{"compound": "L12 CrNi3", "space_group": "Pm-3m", "method": "PET-OMat-S (machine-learned potential)", "bulk modulus [GPa]": 180}
{"compound": "Ag2CuAl2", "space_group": "R3m", "method": "SevenNet-l3i5 (machine-learned potential)", "bulk modulus [GPa]": 93}
{"compound": "CsKLi2TiSe4", "space_group": "P2", "method": "MACE-MPA-0 (machine-learned potential)", "bulk modulus [GPa]": 16}
{"compound": "In2Ga2SSe3", "space_group": "Pm", "method": "rev-vdW-DF2", "bulk modulus [GPa]": 27}
{"compound": "Sr4Zn", "space_group": "I4/mmm", "method": "PET-OMat-S (machine-learned potential)", "bulk modulus [GPa]": 14}
{"compound": "Ge2Si2C", "space_group": "Imm2", "method": "SevenNet-l3i5 (machine-learned potential)", "remark": "doubtful: it relaxed to a cell whose proportions differ from the given one's by over 8%", "bulk modulus [GPa]": 101}
{"compound": "Ta2Rh3", "space_group": "Fdd2", "method": "DFT-PBEsol", "bulk modulus [GPa]": 262}
{"compound": "Fe5CoNi4", "space_group": "P4/mmm", "method": "DFT-PBEsol", "bulk modulus [GPa]": 207}
{"compound": "ordered BaSn0.75Ge2.25", "space_group": "Cm", "method": "DFT-r2SCAN", "bulk modulus [GPa]": 40}
{"compound": "ordered Hg0.25Zn0.75Te", "space_group": "Cm", "method": "DFT-PBEsol", "bulk modulus [GPa]": 48}
{"compound": "IrPtSn4", "space_group": "P4/mmm", "method": "DFT-PBEsol", "bulk modulus [GPa]": 119}
{"compound": "PtPd4Ag4", "space_group": "I4/mmm", "method": "PET-OMAD-S (machine-learned potential)", "bulk modulus [GPa]": 158}
{"compound": "PtCu5", "space_group": "P4/mmm", "method": "DFT-PBEsol", "bulk modulus [GPa]": 172}
{"compound": "Ca3MgS4", "space_group": "Cmmm", "method": "DFT-r2SCAN", "bulk modulus [GPa]": 65}
{"compound": "TaWCr2", "space_group": "Fm-3m", "method": "MACE-MPA-0 (machine-learned potential)", "bulk modulus [GPa]": 284}
{"compound": "Mn2Fe3Pt2Ni3", "space_group": "P4mm", "method": "MACE-MPA-0 (machine-learned potential)", "remark": "not the ground state", "bulk modulus [GPa]": 169}
{"compound": "CdZnGe2As4", "space_group": "I-4", "method": "PET-OMat-S (machine-learned potential)", "bulk modulus [GPa]": 54}
{"compound": "Nb5In2", "space_group": "C2/m", "method": "DFT-PBEsol", "bulk modulus [GPa]": 157}
{"compound": "Ag6ZnSn2", "space_group": "Immm", "method": "PET-OMat-S (machine-learned potential)", "bulk modulus [GPa]": 72}
{"compound": "Zr4CoPd", "space_group": "P4/mcc", "method": "PET-OMat-S (machine-learned potential)", "bulk modulus [GPa]": 115}
{"compound": "Cs2PtSSe", "space_group": "Imm2", "method": "DFT-PBEsol", "bulk modulus [GPa]": 33}
{"compound": "Mg4La2AuAg", "space_group": "Amm2", "method": "DFT-PBEsol", "bulk modulus [GPa]": 53}
{"compound": "SrPdP", "space_group": "Amm2", "method": "DFT-HSE06", "bulk modulus [GPa]": 79}
{"compound": "Ta4MoC4", "space_group": "I4/m", "method": "PET-OMAD-S (machine-learned potential)", "bulk modulus [GPa]": 274}